Calculated properties

1. diopside (CaMgO₆Si₂): a search for surface states (r2SCAN) (remark: may differ on a face or cut of like energy) calculated extent of unoccupied surface states into the band gap 0.38 eV, calculated in-gap extent of occupied surface states above the bulk VBM 0.43 eV, calculated energy range of the band gap covered by surface states 0.81 eV
2. stannite-type CuGaS₄Zn₂: a search for surface states (r2SCAN+rVV10) (remark: may differ on a face or cut of like energy) calculated extent of unoccupied surface states into the band gap 0.00 eV, calculated in-gap extent of occupied surface states above the bulk VBM 0.02 eV, calculated energy range of the band gap covered by surface states 0.02 eV
3. CaO₆Pt₃ (#65): a search for surface states (r2SCAN) calculated extent of unoccupied surface states into the band gap 0.39 eV, calculated in-gap extent of occupied surface states above the bulk VBM 0.00 eV, calculated energy range of the band gap covered by surface states 0.31 eV
4. AgAsS2 (R-3): a search for surface states (r2SCAN+rVV10) (remark: may differ on a face or cut of like energy) calculated extent of unoccupied surface states into the band gap 0.00 eV, calculated in-gap extent of occupied surface states above the bulk VBM 0.18 eV, calculated energy range of the band gap covered by surface states 0.18 eV
5. Se₃Tb₂ (#62): a search for surface states (r2SCAN+rVV10) (remark: may differ on a face or cut of like energy; 4f levels left out) calculated extent of unoccupied surface states into the band gap 0.00 eV, calculated in-gap extent of occupied surface states above the bulk VBM 0.00 eV, calculated energy range of the band gap covered by surface states 0.00 eV
6. As₃Cd₂Ge₂P (#5): a search for surface states (r2SCAN) (remark: may differ on a face or cut of like energy) calculated extent of unoccupied surface states into the band gap 0.00 eV, calculated in-gap extent of occupied surface states above the bulk VBM 0.00 eV, calculated energy range of the band gap covered by surface states 0.00 eV
7. B2 MgO: a search for surface states (r2SCAN) (remark: a learned potential puts a cut that couldn't be used 0.75 J/m² lower; the crystal distorts in a learned potential) calculated extent of unoccupied surface states into the band gap 1.27 eV, calculated in-gap extent of occupied surface states above the bulk VBM 0.29 eV, calculated energy range of the band gap covered by surface states 1.56 eV
8. Ge₂SeTe (#166): a search for surface states (r2SCAN) calculated extent of unoccupied surface states into the band gap 0.08 eV, calculated in-gap extent of occupied surface states above the bulk VBM 0.00 eV, calculated energy range of the band gap covered by surface states 0.08 eV
9. Ca3CrN4 (Pmn21): a search for surface states (r2SCAN) (remark: may differ on a face or cut of like energy) calculated extent of unoccupied surface states into the band gap 0.33 eV, calculated in-gap extent of occupied surface states above the bulk VBM 0.35 eV, calculated energy range of the band gap covered by surface states 0.68 eV
10. cubic BaO₃Sn (#221): a search for surface states (r2SCAN) calculated extent of unoccupied surface states into the band gap 0.71 eV, calculated in-gap extent of occupied surface states above the bulk VBM 0.30 eV, calculated energy range of the band gap covered by surface states 1.01 eV
11. As₄GeSnZn₂ (#82): a search for surface states (r2SCAN) (remark: may differ on a face or cut of like energy) calculated extent of unoccupied surface states into the band gap 0.00 eV, calculated in-gap extent of occupied surface states above the bulk VBM 0.00 eV, calculated energy range of the band gap covered by surface states 0.00 eV
12. CdTe₂Zn (#122): a search for surface states (r2SCAN+rVV10) (remark: may differ on a face or cut of like energy) calculated extent of unoccupied surface states into the band gap 0.00 eV, calculated in-gap extent of occupied surface states above the bulk VBM 0.00 eV, calculated energy range of the band gap covered by surface states 0.00 eV
13. B6P (R-3m): a search for surface states (r2SCAN) (remark: may differ on a face or cut of like energy) calculated extent of unoccupied surface states into the band gap 0.49 eV, calculated in-gap extent of occupied surface states above the bulk VBM 0.75 eV, calculated energy range of the band gap covered by surface states 1.24 eV
14. Ca₂CdP₂ (#36): a search for surface states (r2SCAN) calculated extent of unoccupied surface states into the band gap 0.10 eV, calculated in-gap extent of occupied surface states above the bulk VBM 0.00 eV, calculated energy range of the band gap covered by surface states 0.10 eV
15. Ag₂S₃Si (#14): a search for surface states (r2SCAN+rVV10) calculated extent of unoccupied surface states into the band gap 0.00 eV, calculated in-gap extent of occupied surface states above the bulk VBM 0.00 eV, calculated energy range of the band gap covered by surface states 0.00 eV
16. Bi₃O₇Ta (#20): a search for surface states (r2SCAN) (remark: may differ on a face or cut of like energy; the crystal distorts in a learned potential) calculated extent of unoccupied surface states into the band gap 0.43 eV, calculated in-gap extent of occupied surface states above the bulk VBM 0.18 eV, calculated energy range of the band gap covered by surface states 0.61 eV
17. AlGa₃N₄ (#6): a search for surface states (r2SCAN) (remark: may differ on a face or cut of like energy) calculated extent of unoccupied surface states into the band gap 0.31 eV, calculated in-gap extent of occupied surface states above the bulk VBM 0.18 eV, calculated energy range of the band gap covered by surface states 0.49 eV
18. Ag₃BiTe₃ (#148): a search for surface states (r2SCAN+rVV10) (remark: may differ on a face or cut of like energy; a narrow gap among heavy atoms, without spin-orbit coupling) calculated extent of unoccupied surface states into the band gap 0.05 eV, calculated in-gap extent of occupied surface states above the bulk VBM 0.00 eV, calculated energy range of the band gap covered by surface states 0.05 eV
19. InO₃Y (#185): a search for surface states (r2SCAN) calculated extent of unoccupied surface states into the band gap 0.02 eV, calculated in-gap extent of occupied surface states above the bulk VBM 0.13 eV, calculated energy range of the band gap covered by surface states 0.15 eV
20. Cd5TeS4 (I-4m2): a search for surface states (r2SCAN) (remark: may differ on a face or cut of like energy) calculated extent of unoccupied surface states into the band gap 0.00 eV, calculated in-gap extent of occupied surface states above the bulk VBM 0.00 eV, calculated energy range of the band gap covered by surface states 0.00 eV
21. SrTeO3 (P21/m): a search for surface states (r2SCAN) calculated extent of unoccupied surface states into the band gap 0.06 eV, calculated in-gap extent of occupied surface states above the bulk VBM 0.00 eV, calculated energy range of the band gap covered by surface states 0.06 eV
22. Cu₂O₅S₂Sc₂Sr₃ (#139): a search for surface states (r2SCAN) calculated extent of unoccupied surface states into the band gap 0.00 eV, calculated in-gap extent of occupied surface states above the bulk VBM 0.00 eV, calculated energy range of the band gap covered by surface states 0.00 eV
23. CaN₂Zr (#166): a search for surface states (r2SCAN) calculated extent of unoccupied surface states into the band gap 0.00 eV, calculated in-gap extent of occupied surface states above the bulk VBM 0.05 eV, calculated energy range of the band gap covered by surface states 0.05 eV
24. As₃In₄P (#25): a search for surface states (r2SCAN+rVV10) (remark: may differ on a face or cut of like energy) calculated extent of unoccupied surface states into the band gap 0.00 eV, calculated in-gap extent of occupied surface states above the bulk VBM 0.00 eV, calculated energy range of the band gap covered by surface states 0.00 eV